DFT results

| compound | space group | case | measured | functional | remark | largest atomic spin magnetic moment [Bohr magnetons] |
|---|---|---|---|---|---|---|
| NiO | R-3m | - | ordered moment 2 μB (rhombohedral, for Ni, neutron diffraction) | PBEsol+U | - | 1.694 |
| CoCl2 | C2/m | - | CoCl2 (R-3m): ordered moment 3.15 μB (for Co, 4.2 K) | LDA | not the ground state | 2.265 |
| rhombohedral Fe3 Li3 O8 Te1 | R3̄m | uniaxially strained by -0.8% along [0001] | - | r2SCAN+rVV10 | - | 3.836 |
| trigonal Mo1 Re1 S8 Ti2 | P3m1 | - | - | r2SCAN | doubtful: the run may have ended in a false, metastable or unconverged electronic or spin state | 0.012 |
| orthorhombic Bi3 Cr2 Mn1 O9 | Cmc2₁ | - | - | PBE+U | - | 3.950 |
| monoclinic Fe2 O4 Pb1 | Cc | - | - | LDA | - | 3.694 |
| tetragonal Al5 Cu2 Rh5 Ti2 | P4mm | - | - | PBE | doubtful | 0.238 |
| rhombohedral Cl1 Mn2 P1 | R3̄m | P = 3 GPa | - | PBE | - | 3.575 |
| monoclinic Al2 Li3 O6 Ti1 | C2/m | - | - | PBEsol | - | 0.841 |
| orthorhombic Cs2 Li3 O4 V1 | Ibam | - | - | r2SCAN | - | 1.740 |
| trigonal Co2 Mg2 Nb2 O9 | P3̄c1 | - | - | r2SCAN | - | 2.680 |
| orthorhombic Fe4 Gd5 In11 Ni2 | Cmmm | - | - | PBE+U | - | 7.040 |